Calculated properties

Within ωB97X-D3(BJ), the reactant complex of the gas-phase oxidative addition IrCp(CO) + SiH2Cl2 → Ir(SiH2Cl)CpCl(CO) (2S+1 = 3) is found to have an entropy relative to the separated reactants at 298 K and 1 bar of -175.8 J/(mol K), a length of the additional Ir-Cl bond between the two reactants of 2.86 angstrom, an Ir-Cl Mayer bond order (extra bond between the reactants) of 0.25, a q_Hirshfeld (first reactant fragment) of 0.31 e and a spin density summed over the first reactant's atoms of 1.43.

Within ωB97X-D3(BJ), the product complex of the gas-phase ligand exchange Ru(acac)2(CO)2 + Si2H6 → RuH(acac)(CO)2 + CH3C(O)CHC(CH3)OSiH2SiH3 (singlet; acac: acetylacetonate) is found to have an entropy relative to the separated reactants at 298 K and 1 bar of -171.2 J/(mol K) and a q_Hirshfeld (first reactant fragment) of 0.02 e.

Within ωB97X-D3(BJ), the product complex of the gas-phase ligand exchange MoO2Cl2 + AlH(CH3)2 → MoH(O)2Cl + Al(CH3)2Cl (singlet) is found to have an entropy relative to the separated reactants at 298 K and 1 bar of -174.6 J/(mol K), a length of the additional O-Al bond between the two reactants of 1.83 angstrom, an O-Al Mayer bond order (extra bond between the reactants) of 0.67 and a q_Hirshfeld (first reactant fragment) of -0.04 e.

the reactant complex of the gas-phase reaction Hf(MeCp)2(CH3)2 + HOSiH2OSiH2OH → Hf(OSiH2OSiH2OH)(MeCp)2(CH3) + CH4 (singlet; second reactant: a molecular model of a pair of neighbouring silanols; surface modeled: silica) was studied in ωB97X-D3(BJ), where its entropy relative to the separated reactants at 298 K and 1 bar equals -176.3 J/(mol K) and its q_Hirshfeld (first reactant fragment) equals 0.09 e.

the product complex of the gas-phase ligand exchange Rh(hfac)(CO)2 + AlH3 → RhH(CO)2 + AlH2(hfac) (singlet; hfac: hexafluoroacetylacetonate) was studied in ωB97X-D3(BJ), where its entropy relative to the separated reactants at 298 K and 1 bar equals -152.2 J/(mol K), its length of the additional Rh-Al bond between the two reactants equals 2.39 angstrom, its Rh-Al Mayer bond order (extra bond between the reactants) equals 0.65, its length of the additional Rh-H bond between the two reactants equals 1.64 angstrom, its Rh-H Mayer bond order (extra bond between the reactants) equals 0.61 and its q_Hirshfeld (first reactant fragment) equals -0.01 e.

the reactant complex of the gas-phase reaction HfCp2Cl2 + SiH3OH → Hf(OSiH3)Cp2Cl + HCl (singlet; second reactant: a molecular model of a lone silanol, in its smallest model; surface modeled: silica) was studied in ωB97X-D3(BJ), where its entropy relative to the separated reactants at 298 K and 1 bar equals -149.2 J/(mol K) and its q_Hirshfeld (first reactant fragment) equals 0.07 e.

the reactant complex of the gas-phase ligand exchange TaI5 + AlCl3 → TaClI4 + AlCl2I (singlet) was studied in ωB97X-D3(BJ), where its entropy relative to the separated reactants at 298 K and 1 bar equals -159.0 J/(mol K) and its q_Hirshfeld (first reactant fragment) equals 0.39 e.

the pre-reactive complex for the silylation reaction MoCl4 + SiH2Cl2 → Mo(SiHCl2)Cl3 + HCl in the gas phase (2S+1 = 3) was studied in ωB97X-D3(BJ), where its entropy relative to the separated reactants at 298 K and 1 bar equals -149.1 J/(mol K), its length of the additional Mo-Cl bond between the two reactants equals 2.71 angstrom, its Mo-Cl Mayer bond order (extra bond between the reactants) equals 0.34, its q_Hirshfeld (first reactant fragment) equals -0.12 e and its spin density summed over the first reactant's atoms equals 1.97.

the reactant complex of the gas-phase protolysis Ti(N(CH3)2)4 + HCOOH → Ti(N(CH3)2)3(HCOO) + HN(CH3)2 (S = 0) was studied in ωB97X-D3(BJ), where its entropy relative to the separated reactants at 298 K and 1 bar equals -173.3 J/(mol K) and its q_Hirshfeld (first reactant fragment) equals 0.12 e.

Within ωB97X-D3(BJ), the reactant complex of the gas-phase protolysis Rh(acac)3 + CH3OH → Rh(CH3O)(acac)2 + Hacac (singlet; Hacac: acetylacetone (enol), acac: acetylacetonate) is found to have an entropy relative to the separated reactants at 298 K and 1 bar of -141.4 J/(mol K) and a q_Hirshfeld (first reactant fragment) of 0.08 e.

the reactant complex of the gas-phase ligand exchange GaF3 + AlH(CH3)2 → GaHF2 + Al(CH3)2F (singlet) was studied in ωB97X-D3(BJ), where its entropy relative to the separated reactants at 298 K and 1 bar equals -165.3 J/(mol K), its length of the additional Ga-C bond between the two reactants equals 2.01 angstrom, its Ga-C Mayer bond order (extra bond between the reactants) equals 0.83 and its q_Hirshfeld (first reactant fragment) equals -0.22 e.

the product complex (PC) for the ligand exchange NbI5(g) + AlCl3(g) → NbClI4(g) + AlCl2I(g) (S = 0) was studied in ωB97X-D3(BJ), where its entropy relative to the separated reactants at 298 K and 1 bar equals -180.6 J/(mol K), its length of the additional Nb-Cl bond between the two reactants equals 2.63 angstrom, its Nb-Cl Mayer bond order (extra bond between the reactants) equals 0.56 and its q_Hirshfeld (first reactant fragment) equals 0.13 e.

an intermediate of the gas-phase ligand exchange Ir(acac)(cod) + AlH3 → IrH(cod) + AlH2(acac) (singlet, with both the old and the new bonds; acac: acetylacetonate, cod: 1,5-cyclooctadiene) was studied in ωB97X-D3(BJ), where its entropy relative to the separated reactants at 298 K and 1 bar equals -138.5 J/(mol K), its length of the additional Ir-Al bond between the two reactants equals 2.40 angstrom, its Ir-Al Mayer bond order (extra bond between the reactants) equals 0.64, its length of the additional Ir-H bond between the two reactants equals 1.72 angstrom, its Ir-H Mayer bond order (extra bond between the reactants) equals 0.50 and its q_Hirshfeld (first reactant fragment) equals -0.12 e.

Within ωB97X-D3(BJ), the product complex of the gas-phase ligand exchange Rh(C2H4)2(acac) + BH3 → RhH(C2H4)2 + BH2OC(CH3)(CHC(CH3)(O)) (singlet; acac: acetylacetonate) is found to have an entropy relative to the separated reactants at 298 K and 1 bar of -163.0 J/(mol K) and a q_Hirshfeld (first reactant fragment) of 0.13 e.

the pre-reactive complex for the silylation reaction RhCl3 + Si2H6 → Rh(SiH3)Cl2 + SiH3Cl in the gas phase (S = 0) was studied in ωB97X-D3(BJ) (remark: a ground state's spin is unsure), where its entropy relative to the separated reactants at 298 K and 1 bar equals -178.5 J/(mol K).

Within ωB97X-D3(BJ), an intermediate in the gas-phase addition of BH3 to MoO2I2 to form MoH(O)(BH2O)I2 (singlet, both breaking and forming bonds present) is found to have an entropy relative to the separated reactants at 298 K and 1 bar of -147.0 J/(mol K), a length of the additional Mo-B bond between the two reactants of 2.39 angstrom, a Mo-B Mayer bond order (extra bond between the reactants) of 0.27 and a q_Hirshfeld (first reactant fragment) of 0.10 e.